Simulation summary

PBEsol gives L21 FeCo2In(110) (film thickness 6.2 Å) a surface energy of 1.94 J/m2.
PBE+D3(BJ) predicts that the (100) surface of LaCu2Sn2 (P4/nmm) (4.5 Å film) (remark: doubtful: it includes the strain energy of another functional's geometry) has a surface energy of 1.18 J/m2.
vdW-DF-cx gives Ga2AlAs2Sb(100) (#119) (film thickness 4.2 Å) (remark: doubtful: it includes the strain energy of another functional's geometry) a surface energy of 0.64 J/m2.
PBE predicts that TaAl(110) (#123) (film thickness 9.9 Å) (remark: doubtful: it includes the strain energy of another functional's geometry) has a surface energy of 2.03 J/m2.
PBE predicts that the (001) surface of Ag (Fm-3m) (8.0 Å film) (remark: doubtful: it includes the strain energy of another functional's geometry) has a surface energy of 0.77 J/m2. Measurements on Ag (Fm-3m) find a mean surface energy of 1.14 J/m² (crystal-vapor).
PBE gives NiP(010) (#61) (film thickness 6.9 Å) (remark: doubtful: it includes the strain energy of another functional's geometry) a surface energy of 0.83 J/m2.
PBEsol predicts that MgZnO2(110) (#123) (film thickness 8.5 Å) has a surface energy of 0.86 J/m2.
PBEsol gives the (11-20) surface of AlGa2As3 (P3m1) (8.0 Å film) a surface energy of 0.72 J/m2.
PBEsol gives face-centered cubic Ni(001) (film thickness 5.2 Å) a surface energy of 2.67 J/m2. Experiment gives Ni (Fm-3m) a mean surface energy of 2.385 J/m² (high temperature, printed temperature unit doubtful).
PBEsol predicts that BaMg2Tl(110) (#225) (film thickness 10.8 Å) has a surface energy of 0.41 J/m2.
PBE gives MgTe(110) (#216) (film thickness 6.9 Å) a surface energy of 0.33 J/m2.
PET-OMat-S (machine-learned potential) gives B2 FeCo(110) (#221) (film thickness 8.0 Å) a surface energy of 2.32 J/m2.
MACE-MPA-0 (machine-learned potential) predicts that RhAl3(110) (#123) (film thickness 4.0 Å) has a surface energy of 1.29 J/m2.
PBEsol gives Ta2S5(010) (#59) (film thickness 14.6 Å) a surface energy of 0.58 J/m2.
revPBE+D3(BJ) gives the (110) surface of AlN (F-43m) (15.5 Å film) (remark: doubtful: it includes the strain energy of another functional's geometry) a surface energy of 2.93 J/m2.
PBEsol gives the (010) surface of WMo2C3 (Cm) (5.8 Å film) a surface energy of 3.88 J/m2.
revPBE predicts that the (11-20) surface of In2PAs (P3m1) (8.4 Å film) (remark: doubtful: it includes the strain energy of another functional's geometry) has a surface energy of 0.38 J/m2.
PBE predicts that fluorite-type SrCl2(110) (film thickness 17.1 Å) (remark: doubtful: it includes the strain energy of another functional's geometry) has a surface energy of 0.26 J/m2.
RPBE predicts that RhSi(001) (#14) (film thickness 7.7 Å) (remark: doubtful: it includes the strain energy of another functional's geometry) has a surface energy of 1.33 J/m2.
PBE predicts that the (001) surface of gamma-TiCu (P4/nmm) (11.7 Å film) (remark: doubtful: it includes the strain energy of another functional's geometry) has a surface energy of 2.50 J/m2.
PBEsol+D3(BJ) predicts that the (11-20) surface of RbLaF4 (R-3m) (4.2 Å film) has a surface energy of 0.58 J/m2.
MACE-MPA-0 (machine-learned potential) gives Fe2SbAsS2(010) (#7) (film thickness 17.4 Å) a surface energy of 0.80 J/m2.
PBE gives Nb3Te4(0001) (#176) (film thickness 9.1 Å) a surface energy of 0.83 J/m2.
PBE gives thortveitite-type Mg2As2O7(110) (film thickness 10.4 Å) (remark: doubtful: the cells may differ in a second way, such as a distortion that only some of them made, so their differences needn't come from the stated change) a surface energy of 0.40 J/m2.